Simulation summary

1. tetragonal barium gold gallium germanide (BaAuGaGe2) in I-4m2: PET-MAD-S 1.6 (machine-learned potential) atomic volume 23 A^3/atom
2. monoclinic Sn2Bi2Te2S3 in Cm: DFT (LDA) formation energy per atom -0.3 eV per atom
3. D03 Cu3Al, +1% uniaxial strain parallel to [001]: DFT-HSE06 atomic volume 13 A^3/atom
4. cubic Zr-Cd-Ga compound Zr6CdGa in Pm-3: DFT-r2SCAN λe-ph 0.209, electron mean free path at 300 K 10.10 nm